compound & symmetry & method & mean F-center absorption energy (EOM-CCSD) [eV] & F-centre transition energy (lowest band component, EOM-CCSD) [eV] & F-center band splitting (EOM-CCSD) [eV] \\
\hline
Cs$_3$Ca$_2$Cl$_7$ & I4/mmm & EOM-CCSD & 2.59 & 2.44 & 0.44 \\